Computed values

r²SCAN run on SnGeO4 (I-4m2) finished: atomic volume = 12.0 Å^3/atom
PBE run on ordered ZnSe0.25Te0.75 (Cm, monoclinic) finished: atomic volume = 27.8 Å^3/atom
GFN1-xTB (tight binding) run on ordered Sn0.125Si0.375Ge0.5 (P-43m, cubic) finished: atomic volume = 24.1 Å^3/atom
PET-OMAD-S+D3(BJ) (machine-learned potential) run on InAl2P3 (P3m1, trigonal) finished: atomic volume = 21.4 Å^3/atom